DFT results

Crystal; Space group; Theory; ΔEf [eV per atom]
PbSnS2; R-3m; SevenNet-l3i5 (machine-learned potential); -0.47
Al₅InN₃P₃; P3m1; DFT-PBEsol; -0.53
GeIn₂Lu; P4/mmm; PET-MAD-S 1.6 (machine-learned potential); -0.40
AlBN₂; P3m1; PET-OMat-S (machine-learned potential); -1.00